DFT results

Compound; Space group; Case; Method; Result
GeN4SnZn2; Pmn21, orthorhombic; -; DFT (r2SCAN); "density 6.34 g cm⁻³; formation energy with respect to competing phases 11 meV/atom; atomization energy per atom 3.83 eV per atom"
AgIn2SbTe2; I-4m2, tetragonal; temperature: 300, bands: hse06, doping: 20; Boltzmann transport with scattering in proportion to the density of states (r2SCAN's bands fitted to HSE06's, with spin-orbit coupling); thermopower at p = 10²⁰ cm⁻³ and T = 300 K with a scattering rate proportional to the density of states 50 μV K⁻¹
FeGa2F9; P-3c1; -; HSEsol; "maximum local magnetic moment 4.12 Bohr magnetons; net magnetization 0.00 T; magnetic energy difference ΔE = E_other − E_FM (lowest-energy other order) -2 meV per magnetic atom"
Sr14Sn3As12; R3; -; DFT (r2SCAN); volume per atom 29.8 A^3/atom